TiMoSeTe3, two-dimensional (2D) nanosheet / DFT (PBEsol) / theoretical Eg 0.00 eV
InGe2SbTe5 (P3m1) / r2SCAN+rVV10 / theoretical Eg 0.21 eV
Zr3WN4 (P-6m2) / RPBE / theoretical Eg 0.00 eV
Ti2NbGe6 (C222), -1% (010) biaxial strain / DFT (PBEsol) / theoretical Eg 0.00 eV
LiAg3 (I4/mmm), (001)-plane biaxial strain: +1.5%, cell clamped out of plane / revPBE+D3(BJ) / theoretical Eg 0.00 eV
InAl2GaP3Sb (P1), fixed InAl2GaAs3Sb cell / HSE06 hybrid DFT / theoretical Eg 1.13 eV
Ge2HfTiO6 (Fm-3m) / DFT (PBEsol) / theoretical Eg 1.67 eV
HfZrO4 (P-4m2), +2.4% uniaxial strain along [001], other dimensions held / HSE06@PBE / theoretical Eg 6.36 eV
HfZrO3Te, sheet, +2% uniaxial strain along a shortest lattice vector, other dimensions held / MS2 / theoretical Eg 1.00 eV
ReTcB4 (C2/m), (001)-plane biaxial strain: +1.5%, cell clamped out of plane / DFT (PBEsol) / theoretical Eg 0.00 eV
Tl2SnSe3 (P-1) / DFT (PBE) / theoretical Eg 0.61 eV; vs measured: Tl2SnSe3 (Pnma): band gap = 1.3 eV
Al2SbAs (R3m), -0.8% biaxial strain in the (0001) plane / HSE06@PBE / theoretical Eg 1.01 eV
alpha-germanium monosulfide, -2.4% (100) biaxial strain / HSE06@PBE / theoretical Eg 0.94 eV; vs measured: unstrained GeS (orthorhombic, Pnma): band gap = 1.8 eV
rock-salt sodium bromide, -1.2% (001) biaxial strain / HSE06@PBE / theoretical Eg 5.21 eV; vs measured: unstrained NaBr (NaCl structure, Fm-3m): band gap = 7.5 eV
ZrTiSi4 (F222), +3% [001] uniaxial strain, lateral dimensions fixed / r2SCAN meta-GGA / theoretical Eg 0.00 eV
tin(II) iodide, two-dimensional (2D) nanosheet / HSE06@PBE / theoretical Eg 2.64 eV
InGa2Al2N5 (Cm) / DFT (PBE) / theoretical Eg 1.54 eV
CaZrPd4Bi2 (R-3m), under 8 GPa / vdW-DF-cx / theoretical Eg 0.00 eV
beta-quartz beryllium fluoride / PBEsol+D3 / theoretical Eg 8.03 eV
As2STe2 (R3m) / DFT-LDA / theoretical Eg 0.29 eV
Mg2HfSiO6 (R3), +2.4% [0001] uniaxial strain, lateral dimensions fixed / HSE06@PBE / theoretical Eg 6.52 eV
Al2InGaO6 (R3) / PBE0@PBE / theoretical Eg 5.21 eV
Ge3Si3N8 (Pm), +2.4% (100) biaxial strain / HSE06@PBE / theoretical Eg 4.03 eV
Ge2CO6 (C222) / PBE0@PBE / theoretical Eg 6.26 eV
TaNb2P3 (Fdd2), +3% shear strain between [010] and [001] / PBE0 (remark: doubtful: the step to a band edge, which was taken from another method's bands, may not hold here) / theoretical Eg 0.78 eV
thallium chloride (Cmcm) / GW (G₀W₀@PBE) / theoretical Eg 3.66 eV; vs measured: TlCl (CsCl structure, Pm-3m): band gap = 3.25 eV (4.2 K, indirect, X6+ to R6-)
SnSi4Ge5 (Cm) / r2SCAN meta-GGA / theoretical Eg 0.51 eV
CoCO3 (R-3c) / HSEsol / theoretical Eg 4.39 eV
LuYNi2In (Amm2), (100)-plane biaxial strain: +3%, cell clamped out of plane / DFT (PBEsol) / theoretical Eg 0.00 eV
PdAu2InSn (P3m1) / LDA (VWN) / theoretical Eg 0.00 eV
Mg2Cd2SeTe3 (R3m) / DFT-LDA / theoretical Eg 0.48 eV
beta-silicon nitride, initial symmetry P63/m / HSE06@PBE / theoretical Eg 5.78 eV; vs measured: Si3N4 (amorphous): band gap = 5.0 eV (stoichiometric)